compound & symmetry & case & method & smallest-magnitude principal component of the carbon-13 HFC tensor [MHz] & ¹³C hyperfine tensor eigenvalue with the second-largest absolute value [MHz] & ¹³C hyperfine tensor eigenvalue with the largest absolute value [MHz] & core contribution to A$_{iso}$(¹³C) [MHz] \\
\hline
4H-SiC & P63mc & Ni on Si's site, 4H polytype, charge -2, spin 1, on the hexagonal site of Si, about C3v symmetry, nucleus: C with 4 Si at 1.87 to 1.91 Å, 4.74 Å from the atom with the most spin, mean of 3 alike & HSE06 & 0.38 & 0.41 & 1.20 & -0.09 \\